Compound	Space group	Theory	ρλ along the worst axis [×10⁻¹⁶ Ω m²]
NiP	Pbca	r2SCAN meta-GGA	29.2
TaP	P-6m2, No. 187	r2SCAN meta-GGA	61.4